gallium aluminum oxide GaAl3O6 (R32, #155) by r2SCAN meta-GGA (remark: doubtful: it includes the strain energy of another functional's geometry) => relative energy E_rel (reference: R3 ordering) 7.735 meV per atom